Calculations on a (11-20)-oriented surface of AgInSn (space group R3m) (5.0 Å thick film) with r2SCAN yield a mean distance to the nearest neighbour of 2.814 Å, a distance between the film's outermost nuclei of 3.675 Å and a shortest distance between two atoms of 2.755 Å. Calculations on a (11-20)-oriented surface of LaNiSb (space group P6_3/mmc) (4.4 Å thick film) with WC (remark: doubtful: it includes the strain energy of another functional's geometry) yield a surface energy of 1.21 J/m². Calculations on the (100) surface of Ni2InSn2 (space group Pmmn) (4.4 Å film) with r2SCAN+rVV10 yield a surface energy of 1.02 J/m². With SevenNet-0 (machine-learned potential), we obtain for Ag5Cu (space group P-3m1) an elastic constant C44 of 15.26 GPa, a Poisson's ratio (Hill average) of 0.411, a longitudinal speed of sound in a polycrystal of 3.481 km/s, a transverse speed of sound in a polycrystal of 1.354 km/s and an elastic Debye temperature of 177.1 K. Calculations on CsNiC2N2Cl (space group I4/mmm) with PBEsol yield a largest spin moment on one atom of 1.445 μB. With r2SCAN+D4, we obtain for Zn substituting for Hg (site 1 of 3) in Hg5O4Br2 (space group Ibam) (1 in 20) a substitution energy of -2.10 eV. Calculations on neutral antisite Sc on the Y sublattice in Y2Sc2BBr5 (space group C2/m) (cell size N_atoms = 30) with SCAN+rVV10 yield a density of states within about 0.4 eV of the Fermi level of 0.390 states/eV per atom. With r2SCAN, we obtain for a neutral H interstitial in Y10Sn3As3 (space group P-62m) (32-atom cell) a largest shift of a host atom of 0.039 Å.